Computed values

r²SCAN predicts that ScAl<sub>5</sub> (Cmmm) has an interband contribution to ε<sub>2</sub> at 0.5 eV of 82, an interband contribution to ε<sub>2</sub> at 0.75 eV of 63, an interband contribution to ε<sub>2</sub> at 1 eV of 52, an interband contribution to ε<sub>2</sub> at 1.25 eV of 47, an interband contribution to ε<sub>2</sub> at 1.5 eV of 52 and an interband contribution to ε<sub>2</sub> at 2 eV of 40. r2SCAN+U gives PaMo<sub>5</sub>O<sub>16</sub> (P2) an effective electron mass in the b direction of 1.4 mₑ, an electron effective mass along a direction 3° from [001] of 3.4 mₑ and an effective mass of conduction electrons along a direction inclined 3° to the reciprocal lattice vector a* of 14 mₑ. r²SCAN gives Ba<sub>2</sub>Ag<sub>3</sub>ZnSn<sub>4</sub> (P-4m2) a shear modulus of 20.3 GPa, an elastic modulus of 54.1 GPa, a Poisson's ratio (μ) of 0.33, a volumetric mass density of 7.13 g/cc, a hydrostatic bulk modulus of 53.8 GPa and a universal anisotropic index of 0.10. r²SCAN predicts that Pd2As2O7 (C2/c) has a mean atoms-in-molecules (AIM) basin volume for Pd of 17.4 Å3, a mean atoms-in-molecules (AIM) basin volume for As of 7.6 Å3 and a mean atoms-in-molecules (AIM) basin volume for O of 14.1 Å3.